Simulation summary

Calculations on Ir in P6$_{3}$/mmc with HSE06 yield a computed bandgap energy of 0.00 eV. Measurements on Ir (fcc, Fm-3m) find a band gap of 0 eV (a metal, no gap).

Calculations on the (010) surface plane of SrMg$_{5}$Pd$_{2}$ in Immm (4.1 Å film) with PBEsol yield a computed bandgap energy of 0.00 eV.

Calculations on Zr2PtNi2 in P4/mbm with PBEsol+DMFT yield a computed bandgap energy of 0.00 eV.

Calculations on the (11$\bar{2}$0) surface plane of ordered In$_{0.5}$Ga$_{0.5}$S$_{0.25}$Te$_{0.75}$ in R3m (4.1 Å film) with AM05 yield a computed bandgap energy of 0.61 eV.

Calculations on the (110) surface of La5AgZn4 in P4/mmm (5.3 Å film) with HSE12s yield a computed bandgap energy of 0.00 eV.

Calculations on AsSe$_{2}$ in C2/m with LDA yield a computed bandgap energy of 0.46 eV.

With HSE06, we obtain for Mg$_{15}$Rh$_{3}$CuHg$_{2}$ in C2/m a computed bandgap energy of 0.00 eV.

With r²SCAN, we obtain for MgAgInSe$_{3}$ in Cm a computed bandgap energy of 0.65 eV.

Calculations on ordered In$_{0.8}$Ga$_{0.2}$As$_{0.8}$Sb$_{0.2}$ in Cm with HISS yield a computed bandgap energy of 0.53 eV.

Calculations on the (11-20) surface of NbAuAl in P-6m2 (10.9 Å film) with HSE06 yield a computed bandgap energy of 0.00 eV.

Calculations on the (101) surface plane of NbRu$_{5}$Al$_{4}$ in P4/mmm (8.9 Å film) with PBEsol yield a computed bandgap energy of 0.00 eV.

With HSE06, we obtain for the (001) surface plane of Nb$_{2}$VAu$_{2}$ in I4/mmm (15.2 Å film) a computed bandgap energy of 0.00 eV.

With HSE06, we obtain for the (110) surface plane of VRh$_{2}$Ga in P4/mmm (3.9 Å film) a computed bandgap energy of 0.00 eV.

Calculations on MgCdZnS3 in Imm2 with SOGGA11-X yield a computed bandgap energy of 4.99 eV.

Calculations on Co3CuNi in Cm with LDA yield a computed bandgap energy of 0.00 eV.

With HSE06, we obtain for a (111) surface slab of Mg$_{3}$Ga (about 12 Å thick, with Al for the outermost Ga) a computed bandgap energy of 0.00 eV.

With HISS, we obtain for the (100) surface plane of orthorhombic perovskite NaFeF$_{3}$ (5.7 Å film) a computed bandgap energy of 4.54 eV.

Calculations on a (0001) film of MgAg3Zn3 (about 9 Å thick (on the ordered crystal's own axes), with Hg for the outermost Ag) with PBEsol yield a computed bandgap energy of 0.00 eV.

Calculations on a (001) surface slab of ZrIn$_{2}$ (about 14 Å thick, with Sn for the outermost In) with PBEsol yield a computed bandgap energy of 0.00 eV.

Calculations on Hf$_{2}$VTa$_{2}$C$_{5}$ in Cm with SCAN+rVV10 yield a computed bandgap energy of 0.00 eV.

Calculations on the (001) surface plane of ScNbB$_{3}$ in Cmcm (10.9 Å film) with optPBE-vdW yield a computed bandgap energy of 0.00 eV.

With PBEsol, we obtain for the (11$\bar{2}$0) surface plane of CoOsF$_{6}$ in R$\bar{3}$ (10.4 Å film) (remark: doubtful: the gap is so narrow that the bands may be crossed or inverted) a computed bandgap energy of 0.02 eV.

With HSEsol, we obtain for the (010) surface of YIrSi in Pnma (6.3 Å film) a computed bandgap energy of 0.00 eV. When bulk YIrSi (Pnma) is measured, the band gap is 0 eV (a metal, no gap).

With HSE06, we obtain for BaSr3Pd2Ag6Ga8 in Fmm2 a computed bandgap energy of 0.00 eV.